DFT results

Within DFT-HSE06, N_O defect near the interface between amorphous SiO2 and the amorphous InGaZnO4 beneath it (at a depth of 1.3 Å in amorphous SiO2 from interface 1, with 2 Si and 1 Zn nearest neighbors) (remark: one site in one model; this method missed its lab check; includes rebonding) is found to have a charge transition level above the a-InGaZnO4 VBM for 0 → -1, at the fixed geometry of the initial charge state of 3.23 eV, an ionic relaxation energy in charge state -1 after a vertical transition from charge state 0 of 1.32 eV, a charge transition level above the a-InGaZnO4 VBM for -1 → 0, at the fixed geometry of the initial charge state of 0.67 eV, an ionic relaxation energy in charge state 0 after a vertical transition from charge state -1 of 1.24 eV and a configuration-coordinate difference ΔQ between the 0 and -1 charge states of 5.6 amu^½ Å.

oxygen interstitial close to the amorphous HfO2/amorphous InGaZnO4 interface (6.1 Å into the amorphous InGaZnO4 from interface 1, bonded to 1 In + 1 O + 1 Zn at charge 0, bonded to 3 Ga + 1 In at charge -2) was studied in DFT-HSE06 (remark: one site in one model; a metastable level; this method missed its lab check; includes rebonding), where its charge transition level above the a-InGaZnO4 VBM for -1 → -2, at the fixed geometry of the initial charge state equals 3.33 eV, its ionic relaxation energy in charge state -2 after a vertical transition from charge state -1 equals 2.27 eV and its configuration-coordinate difference ΔQ between the -1 and -2 charge states equals 9.4 amu^½ Å.